DFT results

Q: What does LDA give for L12 PtNi₃?
A: The elastic stiffness coefficient c44 is 158.9 GPa, the maximum site-projected spin moment is 0.568 μB, the Poisson's ratio from the Hill-averaged bulk and shear moduli is 0.320, the longitudinal wave velocity of the polycrystalline aggregate is 5.495 km/s, the transverse wave speed cT in a polycrystalline solid is 2.826 km/s and the Debye temperature from elastic constants is 420.0 K.

Task: estimate the r2SCAN result for WTiO₅ (space group No. 107).
Answer: formation enthalpy -2.56 eV atom⁻¹